Simulation summary

crystal & space group & case & functional & remark & result \\
\hline
Ag3VS3Se & R3m & neutral Ag interstitial, 32-atom cell, from the pure elements & HSE06 & doubtful: it includes the strain energy of another functional's geometry & formation enthalpy 0.58 eV \\
WTiMo2S8 (tungsten titanium molybdenum sulfide) & No. 25 & Sb substitutional on Mo (Sb(Mo)) (site 2 of 2), 1 in 4 & rVV10 & - & N(E) within ~0.4 eV of E_F 0.297 states/eV per atom \\
Ag2GeSTe2 (100) & No. 36 & 13.0 Å film & r2SCAN & - & ionization potential 5.15 eV \\
CoNi3Cu4 & Cmm2 & neutral Cu-on-Co antisite, 32-atom cell & optPBE-vdW & - & N(E) within ~0.4 eV of E_F 1.044 states/eV per atom; electron spin polarization in an energy window around E_F -41.93 %; total magnetization of the cell 7.787 Bohr magnetons; largest local spin magnetic moment μ_spin 1.554 Bohr magnetons \\
WRhPt intermetallic & No. 107 & (100) surface, 11.0 Å film & r2SCAN & - & surface formation energy 2.77 J/m² \\
YAgIn5 intermetallic & No. 123 & Cd substitutional on In (Cd(In)) (12-fold site), 1 in 20 & r2SCAN+SOC & - & N(E) within ~0.4 eV of E_F 0.386 states/eV per atom \\
Mg4Ag3 intermetallic & No. 148 & neutral Ag on the Mg site (Ag(Mg)) (next to 6 Ag and 2 Mg), 28-atom cell & vdW-DF-cx & doubtful & N(E) within ~0.4 eV of E_F 0.309 states/eV per atom \\
HfTiNi2 intermetallic & No. 11 & - & MACE-MPA-0 (machine-learned potential) & - & mean atomic volume 15.1 Å³/atom \\